First-principles data

Task: estimate the rigid-ion Morse (force field) result for MgZn2O3 (space group I-4m2, #119) ((001) plane strained biaxially by -1.2%).
Answer: wavenumber of the lowest-lying optical phonon at the Brillouin zone centre (negative if imaginary) 134.2 1/cm